First-principles data

* La$_{2}$TiO$_{5}$ (space group No. 63): r²SCAN (remark: doubtful) hole effective mass (harmonic mean over directions) 2.226 m_e
* Zn$_{3}$AsCl$_{2}$I (space group No. 6): PBEsol hole effective mass (harmonic mean over directions) 0.293 m_e, G$_{H}$ 13.74 GPa, modulus of elasticity (Hill average) 35.26 GPa, Poisson's ratio (Voigt–Reuss–Hill average) 0.283, longitudinal acoustic velocity (polycrystalline average) 3.300 km/s
* Bi3SbSe2Te4 (space group R3m): r2SCAN+D3(BJ) hole effective mass (harmonic mean over directions) 0.284 m_e
* K$_{2}$CdCl$_{4}$ (space group No. 12): LDA (remark: doubtful: it relaxed to a cell whose proportions differ from the given one's by over 8%) hole effective mass (harmonic mean over directions) 1.196 m_e, G$_{H}$ 14.57 GPa, modulus of elasticity (Hill average) 37.49 GPa, max. Γ phonon freq. (computed cell) 246.1 cm⁻¹, Poisson's ratio (Voigt–Reuss–Hill average) 0.286, longitudinal acoustic velocity (polycrystalline average) 3.908 km/s
* BaCa$_{2}$Sb$_{2}$ (space group No. 164): SCAN hole effective mass (harmonic mean over directions) 0.562 m_e
* ordered Ga$_{0.5}$Al$_{0.5}$BN$_{2}$ (space group No. 38): rMGGAC hole effective mass (harmonic mean over directions) 0.631 m_e
* LaGaSe$_{2}$ (space group No. 166): WC hole effective mass (harmonic mean over directions) 0.295 m_e, G$_{H}$ 21.99 GPa, modulus of elasticity (Hill average) 55.89 GPa, elastic stiffness constant C$_{11}$ 71.44 GPa, elastic stiffness constant C$_{12}$ 22.61 GPa
* BePb$_{4}$SSe$_{4}$ (space group No. 160): PBEsol hole effective mass (harmonic mean over directions) 0.540 m_e
* NaLa$_{2}$NbO$_{6}$ (space group No. 146): r²SCAN hole effective mass (harmonic mean over directions) 2.761 m_e
* CuInSiTe$_{4}$ (space group No. 82): AM05 hole effective mass (harmonic mean over directions) 0.237 m_e
* SrGaTaS$_{5}$ (space group No. 15): r²SCAN hole effective mass (harmonic mean over directions) 0.293 m_e
* CdIn$_{2}$SiP$_{4}$ (space group No. 121): PBEsol hole effective mass (harmonic mean over directions) 0.337 m_e, G$_{H}$ 35.48 GPa, modulus of elasticity (Hill average) 91.73 GPa, elastic stiffness constant C$_{11}$ 107.6 GPa, elastic stiffness constant C$_{12}$ 55.85 GPa, elastic stiffness constant C$_{13}$ 59.27 GPa